Simulation summary

At the rigid-ion Morse (force field) level, cubic SrTiO3 in Pm-3m (+1% uniaxial strain along [001]) shows an energy relative to the unstrained cell of 0.625 meV/atom and a uniaxial stress, positive in tension of 1.642 GPa. At the PBE+D3(BJ) level, PbSb2O6-type SrSb2O6 in P-31m (-1% uniaxial strain along [0001]) shows an electron effective mass of 0.40 electron masses. According to LDA, ZrMoN2 in R-3m (+4.5% uniaxial strain along [1-100]) has a calculated band gap of 0.00 eV. At the r2SCAN level, Fe3AlC in Pm-3m (on the lattice of Ti3AlC) shows a density of states within about 0.2 eV of the Fermi level of 1.021 states/eV per atom, a spin polarisation near the Fermi level of -65.48 % and a largest spin moment on one atom of 2.834 μB. At the PBEsol level, Cs2LiVS4 in Fddd shows a formation energy of -1.23 eV per atom. According to PBE, KNaGeF6 in F-43m (-0.5% biaxial strain in the (001) plane) (remark: doubtful) has a lowest optical phonon at the zone centre (negative if imaginary) of 21.84 cm⁻¹. At the rev-vdW-DF2 level, GeBi3SbTe7 in P3m1 (+1.5% biaxial strain in the (0001) plane) shows a strain normal to the (0001) plane of -1.613 %. At the r2SCAN level, VSnSe4 in P-3m1 (+1.5% uniaxial strain along [11-20]) shows a density of states within about 0.2 eV of the Fermi level of 0.313 states/eV per atom, a spin polarisation near the Fermi level of 58.04 % and a largest spin moment on one atom of 1.533 μB.